Q: What does RPBE give for Mo substituting for Ni at the Σ3 (111)[1-10] symmetric tilt grain boundary in CsCl-type NiAl (number of solute atoms per unit GB area = 1.76 nm⁻²) (remark: not checked against measurements)?
A: The lowest segregation energy relative to the same kind of site in bulk NiAl (negative if bound) is -0.24 eV.